Computed values

monoclinic hafnium dioxide, pair made of scandium incorporated on the hafnium sublattice and yttrium incorporated on the hafnium sublattice by r²SCAN → E(d = 4.54 Å) − E(nearest pair) for q = -2 (lowest found) -0.04 eV
wurtzite GaN in P63mc, Al on Ga's site next to Li on Ga's site by r²SCAN → E(d = 4.5 Å) − E(nearest pair) for q = -2 (lowest found) 0.01 eV
monoclinic zirconium oxide, pair made of carbon incorporated on the oxygen sublattice and fluorine incorporated on the oxygen sublattice by r²SCAN → E(d = 3.6 Å) − E(nearest pair) for q = -1 (lowest found) 0.23 eV, E(d = 4.04 Å) − E(nearest pair) for q = -1 (lowest found) 0.13 eV, E(d = 4.05 Å) − E(nearest pair) for q = -1 (lowest found) 0.22 eV, E(d = 4.2 Å) − E(nearest pair) for q = -1 (lowest found) 0.19 eV, E(d = 4.3 Å) − E(nearest pair) for q = -1 (lowest found) 0.03 eV, E(d = 4.64 Å) − E(nearest pair) for q = -1 (lowest found) 0.30 eV